- Si2N2O [Cmc21], vacancy of O next to interstitial H, charge -2, C1 symmetry: PBEsol at r2SCAN's lattice d(H–Si) at the defect 1.586 angstrom
- Si (elemental silicon), selenium-hydrogen pair (Se_Si–H_i), charge 0, C3v symmetry: HSE06 at r2SCAN's lattice bond length r(H–Si) at the defect centre (64-site cell, one-point Brillouin-zone sampling) 1.525 angstrom
- zircon-type hafnium(IV) silicate, phosphorus-hydrogen pair (P_Si–H_i), charge -2, C1 symmetry: r²SCAN (remark: the structure may be metastable in r2SCAN) smallest bond length r(H–Si) at the defect centre 1.558 angstrom, mean separation of the defect's phosphorus atom from 3 neighbouring oxygen atoms 1.580 angstrom, net μ_spin 0 Bohr magnetons
- Ge (germanium), silicon-hydrogen pair (Si_Ge–H_i), at the measured lattice, charge -1, C3v symmetry: GGA-PBEsol (remark: the cell may be too small) bond length r(H–Si) at the defect centre (64-site cell, one-point Brillouin-zone sampling) 1.591 angstrom
- alpha-quartz silicon(IV) oxide [No. 154], hafnium-hydrogen pair (Hf_Si–H_i), charge -1, C1 symmetry: RPBE at r2SCAN's lattice bond length r(H–Si) at the defect centre (72-site cell, one-point Brillouin-zone sampling) 1.701 angstrom
- 4H-SiC [P63mc], O on C's site next to interstitial H, 4H polytype, charge +1, C1 symmetry: r²SCAN (remark: the structure may be metastable in r2SCAN) smallest bond length r(H–Si) at the defect centre 1.492 angstrom, mean separation of the defect's oxygen atom from 2 neighbouring silicon atoms 1.765 angstrom, net μ_spin 0 Bohr magnetons